Calculated properties

Calculations on BaSrMg₂SeS₃ (Pmm2) with HSE06 (remark: doubtful: it includes the strain energy of another functional's geometry) yield an energy of mixing from Ba2Mg2SeS3 and Sr2Mg2SeS3 in the Pmm2 structure of 10.05 meV/atom.